| Compound | System | Method | Remark | Arrhenius activation energy at 400 °C, relative to the adsorbed state [eV] | log10(A / s⁻¹) for the reaction from the adsorbed state at 400 °C | log10 of the first-order rate constant for reaction of the adsorbed species, in s⁻¹, at 400 °C | log10 kr (reverse reaction, kr in s⁻¹) at 400 °C | log10 of the fraction of impinging molecules that react at 400 °C |
|---|---|---|---|---|---|---|---|---|
| methylated amorphous SiO2 (a model of SiOCH), with 2.8 Si-CH3 and 1.4 OH per nm² | reaction O-H* + SiH2I2 → O-SiH2I* + HI at a full inhibitor layer of (dimethylamino)trimethylsilane (bound by SiMe3(NMe2) + H* → SiC3H9* + C2H7N; 0.7 per nm²), 1.45 nm² cell, gas at 10 Pa | transition-state theory on r2SCAN+rVV10 | not checked against measurements; one patch of a glass that a learned potential made; the slab may have a lower form; with estimated vibrations | 1.29 | 12.1 | 2.4 | 4.1 | -11.8 |